## Cd₂ICl₃ in Cm, no. 8
r²SCAN+rVV10 results
remark: without LO-TO splitting
highest-frequency Γ mode without LO–TO splitting: 226 cm⁻¹

## CuSrGe in P6₃/mmc, no. 194, +0.8% (112̄0) biaxial strain
PET-MAD-S 1.6 (machine-learned potential) results
remark: without LO-TO splitting
highest-frequency Γ mode without LO–TO splitting: 208 cm⁻¹

## Cu₂Y₂Zn₂As₃P in Cm, no. 8
PET-OMAD-S (machine-learned potential) results
remark: without LO-TO splitting
highest-frequency Γ mode without LO–TO splitting: 292 cm⁻¹

## A15 PtV₃ in Pm3̄n, no. 223, under uniaxial strain of -1.5% in the [110] direction
HSE06 results
remark: without LO-TO splitting
highest-frequency Γ mode without LO–TO splitting: 286 cm⁻¹

## In5P3AsSb in Cm, +1.5% biaxial strain in the (001) plane
PET-MAD-S 1.6 (machine-learned potential) results
remark: without LO-TO splitting
highest-frequency Γ mode without LO–TO splitting: 315 cm⁻¹

## PtSnTiSe₆ in P312, no. 149, under 1.5 GPa
r²SCAN+rVV10 results
remark: without LO-TO splitting
highest-frequency Γ mode without LO–TO splitting: 241 cm⁻¹

## Al3PAs2 in P3m1, at 6 GPa
PBEsol results
remark: without LO-TO splitting
highest-frequency Γ mode without LO–TO splitting: 461 cm⁻¹

## CoPt3Al4 in R3
PBEsol results
remark: without LO-TO splitting
highest-frequency Γ mode without LO–TO splitting: 372 cm⁻¹

## In₃PAs₂ in Pmm2, no. 25
PBEsol results
remark: without LO-TO splitting
highest-frequency Γ mode without LO–TO splitting: 315 cm⁻¹

## In₄P₃As in P3m1, no. 156, under uniaxial strain of +2.4% in the [0001] direction
r2SCAN results
remark: without LO-TO splitting
highest-frequency Γ mode without LO–TO splitting: 322 cm⁻¹

## CdZn3Se2Te2 in Cm, +2.4% biaxial strain in the (001) plane
r2SCAN results
remark: without LO-TO splitting
highest-frequency Γ mode without LO–TO splitting: 197 cm⁻¹

## Mg2ZrRh4In in P4/mmm
PBEsol results
remark: without LO-TO splitting
highest-frequency Γ mode without LO–TO splitting: 318 cm⁻¹

## RhCaN in P4₂/mmc, no. 131
HSE06 results
remark: without LO-TO splitting
highest-frequency Γ mode without LO–TO splitting: 873 cm⁻¹

## YFI₂ in P6₃/mmc, no. 194, +3% (112̄0) biaxial strain
r²SCAN+D3(BJ) results
remark: without LO-TO splitting
highest-frequency Γ mode without LO–TO splitting: 297 cm⁻¹

## SnOs₂Ti in Fm3̄m, no. 225, at the lattice parameters of TiOs₂Ge
PET-MAD-S 1.6 (machine-learned potential) results
remark: without LO-TO splitting
highest-frequency Γ mode without LO–TO splitting: 280 cm⁻¹

## Fe3SnAl2 in P4/mmm
HSE06 results
remark: doubtful; without LO-TO splitting
highest-frequency Γ mode without LO–TO splitting: 296 cm⁻¹